Hf0.5Zr0.5O2 with the monoclinic P21/c structure, In acceptors on 12.5% of the cation sublattice, O-site vacancies (3.12%) providing charge compensation, stress-free, Hf14Zr14In4O62 SQS supercell, one configuration
functional: HSE
remark: not checked against measurements
computed band gap (counting any defect levels): 5.2 eV

Cu (Fm-3m), surface step with line direction [011] on the (100) plane, one atomic layer in height, derived from (7 -1 1) without reconstruction, steps separated by terraces of width 8.8 Å
functional: LDA on rescaled PBEsol geometries
remark: rough, as it depends on the slab's thickness; such dipoles came out smaller than the few measured ones
step dipole moment per period (positive if it lowers the work function): 0.039 D

Mo(C6H6)2 on Mo(110) with 1.1 preadsorbed C6H6 per nm², cell cross-section 1.75 nm^2
functional: optB88-vdW//rev-vdW-DF2
remark: the same calculation in rev-vdW-DF2 missed its lab check on clean surfaces
adsorption energy (negative if bound): -1.63 eV
change in adsorption energy from the clean surface (positive if weaker): 0.25 eV

alpha-quartz SiO2, F_i defect, charge -1, C1 symmetry, atom: the defect's F, with 1 Si as neighbours
functional: r²SCAN
on-site force constant (stiffest axis, with all other atoms held): 20.0 eV/Å²
on-site force constant (middle axis, with all other atoms held): 8.72 eV/Å²
on-site force constant (softest axis, with all other atoms held): 5.74 eV/Å²

pair of neutral Sr and Lu atoms in vacuum, lowest-lying state found, measured from the free-atom dissociation limit
functional: scalar-relativistic Hartree-Fock
remark: not checked against measurements
interaction energy (2.4 Å apart): 2.379 eV
interaction energy (2.6 Å apart): 1.175 eV
interaction energy (2.8 Å apart): 0.412 eV
interaction energy (3 Å apart): -0.035 eV

free-standing 1T-PtS2 monolayer with H at the S site
functional: HSE
remark: may be a broken-symmetry spin state; such sites, shapes and spins missed their lab check
net spin moment (charge -1): 0.0 μB

a-InGaZnO4 (cooling rate 3 K/ps), Ga atom (with a share of the trapped electrons; neighbours O at 1.84, 1.93 and 2.00 Å; nearest metal Zn at 2.55 Å; 1.54 Å from the defect) at an O vacancy (charge 0; the missing O was bonded to 2 Ga and 2 Zn; nearest metals Ga at 1.5 Å, Zn at 1.8 Å, Zn at 1.9 Å, Ga at 2.4 Å and Zn at 3.5 Å)
functional: r²SCAN
remark: not checked against measurements; a learned potential made the glass; with the core hole its sign may differ
initial-state Ga 1s binding-energy shift (relative to its element's mean in the defect-free film): 0.22 eV
initial-state Ga 1s binding-energy shift (relative to the same atom without the defect): 0.19 eV

reaction CNH2* → NH2* + C* on Si-terminated HfSi(210) (axes b < c < a)
functional: harmonic transition-state theory on RPBE//rev-vdW-DF2
log10 of the forward rate constant in s⁻¹ (200 °C): -0.1
log10 of the forward rate constant in s⁻¹ (300 °C): 2.5
log10 of the forward rate constant in s⁻¹ (400 °C): 4.3

C (Fd-3m), W_C defect, neutral defect with 2 unpaired electrons
functional: r²SCAN
distance from W to C (the 4 nearest C): 1.87 Å
stretching force constant between W and C (the 4 nearest C): 35.8 eV/Å²

the gas-phase reaction ZnCl(OAc) → ZnCl + OAc
functional: r2SCAN-D4//PBE0-D3(BJ)
remark: not checked against measurements
bond dissociation enthalpy at 298 K: 390.4 kJ/mol

the reaction Ti(N(CH3)2)2(C2H5)Cl* → Ti(N(CH3)2)2(C2H4)Cl* + H* on Al-terminated γ-TiAl(110)
functional: RPBE//rev-vdW-DF2
remark: further bonds break past the saddle
activation barrier from the adsorbed reactant: 0.59 eV

gaseous C2F5CN, name: pentafluoropropionitrile
functional: PBE0-D3(BJ)//ωB97X-D3(BJ)
remark: not checked against measurements
adiabatic electron affinity (the anion is much stretched): 0.55 eV
anion vertical detachment energy (the anion is much stretched): 3.14 eV